First-principles data

At the HSE06 level, the (110) surface of MgAgP (F-43m) (10.7 Å film) shows a computed lowest direct band-gap energy E_dir of 0.675 eV.